Crystal & Symmetry & Case & Theory & Remark & Result \\
\hline
Ba2P2TeO9 & P-1, triclinic & interstitial oxygen & r2SCAN with HSE06 band edges & further charges may be stable & transition level above valence band (0/-2) 2.69 eV; transition level below conduction band (0/-2) 2.47 eV \\
aluminum arsenide & - & oxygen atom occupying an arsenic lattice site neighboring a carbon atom occupying an arsenic lattice site & r2SCAN & - & transition level above valence band (0/-2) 1.61 eV \\
argutite (germanium dioxide) & - & vacant germanium site neighboring a silicon atom occupying a germanium lattice site & r2SCAN & Si_Ge–v_Ge(+2) can rearrange into a lower defect; the host may rearrange around Si_Ge–v_Ge(0); Si_Ge–v_Ge can rearrange into a lower defect & transition level above valence band (+2/0) -0.48 eV \\
tetragonal scheelite bismuth vanadate & - & interstitial oxygen & HSE06 & further charges may be stable & transition level above valence band (+2/0) 0.86 eV; transition level below conduction band (+2/0) 2.42 eV; transition level above valence band (0/-2) 1.76 eV; transition level below conduction band (0/-2) 1.53 eV \\
calcium ferrite-type strontium indate & - & lanthanum atom occupying a strontium lattice site & r2SCAN with HSE06 band edges & further charges may be stable & transition level above valence band (+1/0) 3.44 eV; transition level below conduction band (+1/0) 0.02 eV \\
BaSiO3 & R-3m & O vacancy, site 18h at 0.14 0.86 0.56 & r2SCAN with HSE06 band edges & further charges may be stable & transition level above valence band (+2/+1) 3.66 eV; transition level below conduction band (+2/+1) 1.65 eV; transition level above valence band (+1/0) 3.74 eV; transition level below conduction band (+1/0) 1.57 eV \\
anorpiment (arsenic trisulfide) & - & germanium atom occupying an arsenic lattice site, site 2i at 0.06 0.14 0.33 & HSE06 & - & transition level above valence band (+1/0) 0.22 eV; transition level below conduction band (+1/0) 2.42 eV; transition level above valence band (0/-1) 0.93 eV; transition level below conduction band (0/-1) 1.71 eV \\
γ-InSe & R3m & P on Se's site, site 3a at 0 0 0.28 & r2SCAN+rVV10 with HSE06 band edges & - & transition level above valence band (0/-1) 0.05 eV; transition level below conduction band (0/-1) 1.09 eV \\
1:2 ordered perovskite barium magnesium tantalate & - & lithium atom occupying a magnesium lattice site & r2SCAN with HSE06 band edges & - & transition level above valence band (0/-1) 0.67 eV; transition level below conduction band (0/-1) 4.19 eV \\
Cu2SiS3 & Cmc21, orthorhombic & interstitial copper & HSE06 & - & transition level above valence band (+1/-1) 1.58 eV; transition level below conduction band (+1/-1) 0.88 eV \\
TiSn2O4 & P42/mbc, tetragonal & fluorine atom occupying an oxygen lattice site, site 8h at 0.1 0.62 0 & HSE06 & - & transition level above valence band (+1/0) 1.39 eV; transition level below conduction band (+1/0) 0.57 eV \\
BaMg5As4 & P-3m1, trigonal & selenium atom occupying an arsenic lattice site, site 2d at 1/3 2/3 0.85 & r2SCAN with HSE06 band edges & - & transition level above valence band (+1/0) 1.37 eV; transition level below conduction band (+1/0) 0.02 eV \\
Sr2ZnP2 & Ibam, orthorhombic & antisite zinc on the phosphorus sublattice & r2SCAN+rVV10 with HSE06 band edges & - & transition level above valence band (+3/+2) 0.12 eV; transition level below conduction band (+3/+2) 1.28 eV; transition level above valence band (+2/+1) 0.47 eV; transition level below conduction band (+2/+1) 0.93 eV \\
Li3DySb2 & P-3m1 & interstitial Dy & r2SCAN with HSE06 band edges & 4f levels left out & transition level above valence band (+3/+2) 0.06 eV; transition level below conduction band (+3/+2) 0.06 eV; transition level above valence band (+2/+1) 0.10 eV; transition level below conduction band (+2/+1) 0.03 eV; transition level above valence band (+1/0) 0.12 eV; transition level below conduction band (+1/0) 0.01 eV \\
CdSiAsP & I212121, orthorhombic & lithium atom occupying a cadmium lattice site & r2SCAN with HSE06 band edges & - & transition level above valence band (0/-1) 0.03 eV; transition level below conduction band (0/-1) 1.82 eV \\
Bi2Te2O5(TeO3)2 & P21/c, monoclinic & vacant oxygen site, site 4e at 0.06 0.65 0.34 & DD-RSH-CAM & - & transition level above valence band (+2/0) 2.71 eV; transition level below conduction band (+2/0) 2.12 eV; transition level above valence band (0/-2) 3.01 eV; transition level below conduction band (0/-2) 1.82 eV \\